Simulation summary

* Mg₂MnAl₃ [Ama2]: r2SCAN volume 17 Å³ per atom
* Sr₂TiSiO₆ [P2₁2₁2₁]: r²SCAN+rVV10 volume 13 Å³ per atom
* Co₃Au [Pmmn]: r2SCAN volume 13 Å³ per atom
* NaTiHg [P2₁/m]: r2SCAN volume 22 Å³ per atom